Simulation summary

calcium zinc fluoride (Ca$_7$ZnF$_{16}$) (Fm$\bar{3}$m, cubic) (spin polarization neglected) was studied in PBE0, where its calculated VBM–CBM gap equals 8.90 eV.
A copper dopant on a zinc site (CuZn) in strontium zinc sulfide (Sr$_2$ZnS$_3$) (Pnma, orthorhombic) was studied in the study of a defect (r2SCAN, against HSE06's band edges), where its defect formation enthalpy at mid-gap E$_F$ under the growth conditions most favourable to the defect equals -0.23 eV.
YAP (yttrium monoaluminate) was studied in r2SCAN+rVV10, where its conduction-band effective mass equals 1.99 m_e.
Within a hydrogen-like model (on r2SCAN's band mass), a magnesium dopant on an aluminum site (MgAl) in AlN (aluminium nitride) (Fm$\bar{3}$m, cubic) (remark: a hydrogen-like estimate) is found to have an acceptor transition level relative to the valence band maximum of 0.05 eV and a depth ΔE of the deepest defect level from the closer of E$_c$ and E$_v$ of 0.05 eV.
ordered Ga$_{0.75}$Al$_{0.25}$N (Pm, monoclinic) was studied in LDA, where its atomic volume equals 10.8 A^3/atom.
The (010) surface of Sr2CuGeSi2 (Fmmm) was studied in GGA-PBEsol, where its specific surface energy equals 1.14 J/m².
quartz-type gallium orthoarsenate was studied in r²SCAN, where its ε$_∞$ equals 2.91, its lowest Γ-point optical vibrational wavenumber equals 44 cm-1 and its maximum zone-center phonon frequency with LO-TO splitting equals 963 cm-1.
Within derived from a search for surface states (r2SCAN+rVV10), thallium praseodymium sulfide (TlPrS$_2$) (R$\bar{3}$m, rhombohedral) (remark: 4f levels left out) is found to have a semilocal E$_g$(surface)/E$_g$(bulk) of 100 %.